Simulation summary

With r²SCAN with HSE06 band edges, we obtain for aluminum replacing zinc in sanmartinite (ZnWO4) (remark: further charges may be stable) an emission width at 300 K (hole capture at charge 0) of 0.57 eV.

Calculations on the (110) surface plane of orthorhombic Cl2 Co2 O5 Sr3 [Imm2] (terminated by CoO over O, from the bulk band edges) with r²SCAN+U yield an ionization energy of 6.32 eV.